First-principles data

Compound; Symmetry; Theory; Result
CsLiCoF4; F-43m; r²SCAN; net moment 0.4 μB/atom
CsAuCd2P2; C2/m; r²SCAN+rVV10; "density 6.28 g/cm³; cohesive energy 2.71 eV/atom"